Computed values

Q: What does HSE06 give for an iron-for-cobalt substitution in Co<sub>2</sub>In<sub>3</sub> (space group P-3m1, #164) (1 in 12) (remark: doubtful: it includes the strain energy of another functional's geometry)?
A: The substitution energy is -1.3 eV.

Task: estimate the HSE06 result for a zinc-for-gallium substitution (next to 1 As and 3 Sb) in In<sub>5</sub>Ga<sub>2</sub>As<sub>3</sub>Sb<sub>4</sub> (space group Cm, #8) (1 in 6) (remark: doubtful: it includes the strain energy of another functional's geometry).
Answer: substitution energy 0.6 eV